{"compound": "cubic Sc-Ru compound Sc11Ru4", "space_group": "No. 225", "system": "(311) surface plane", "method": "DFT-r2SCAN", "E_surf [J m⁻²]": 1.56}
{"compound": "Cs3(SeH)Se", "space_group": "P21/c", "method": "r²SCAN+rVV10", "average volume per atom [Å3/atom]": 36.7}
{"compound": "orthorhombic Sc-Mg-Pt compound ScMg2Pt", "space_group": "No. 63", "method": "DFT-r2SCAN", "magnetic moment [μB/atom]": 0.00}
{"compound": "triclinic Sr8Ta15PO48", "space_group": "No. 1", "method": "HSEsol", "average volume per atom [Å3/atom]": 12.6}